Computed values

Calculations on the TaVO5 (100) surface in P4/n, tetragonal (d_slab = 13.6 Å) with PBEsol yield an IP of 7.39 eV.
With r2SCAN, we obtain for a Cl-on-Se substitution (Cl_{Se}) in a sheet of Mg2SeI2 (substituted fraction x = 1/9) a cell parameter a of 4.058 Å, a thickness d from the bottommost to the topmost atom of 6.616 Å, a mean dopant–neighbour distance over the 6 closest atoms of 2.943 Å and an areal strain based on area per atom of 0.865 %.
With HSE06, we obtain for Ge substituting for Al in L12 TiAl3 in Pm-3m (1 in 24) a mean density of states in a window of roughly ±0.4 eV centred on EF of 0.450 states/eV per atom.
Calculations on a neutral Pt-on-Ag antisite in PtAu4Ag in Cmmm (36-atom cell, from the pure elements) with PBEsol (remark: doubtful) yield a ΔEf of 0.15 eV.
With r2SCAN, we obtain for InScAl2O6 in Cm, monoclinic (remark: doubtful: the cell and its end members may not have kept one structure) a formation energy referenced to the Cm phases of InSc3O6 and InAl3O6 of 15.12 meV/atom.
Calculations on a sheet of HfTeSe4 with r2SCAN yield a cell parameter a of 3.856 Å, a b-axis lattice constant of 6.820 Å and a thickness d from the bottommost to the topmost atom of 3.177 Å.
With r2SCAN, we obtain for the Ti5Rh4Pt (110) surface in P4/mmm, tetragonal (d_slab = 4.1 Å) a mean density of states in a window of roughly ±0.2 eV centred on EF of 0.995 states/eV per atom.
Calculations on TiTa2W2Mo4 in C2/m, monoclinic with HSE06 (remark: doubtful: it includes the strain energy of another functional's geometry) yield a formation energy from the elements of -0.14 eV per atom.